Crystal & System & Method & IAO charge on Au [e] & Mean intrinsic atomic orbital charge per 5-aminotetrazolate ligand [e] & Mean IAO partial charge on the OH ligands [e] & Highest IAO charge on any H atom [e] \\
\hline
[Au(CH3N5)2(OH)2]⁺(aq) & square planar, singlet, ligand bound by 2 ring N, protonated at ring N ×2; ligand, in any protonation state: 5-aminotetrazolate & ωB97M-V/SMD//B3LYP-D4 with no outer waters & 1.44 & 0.29 & -0.51 & 0.403 \\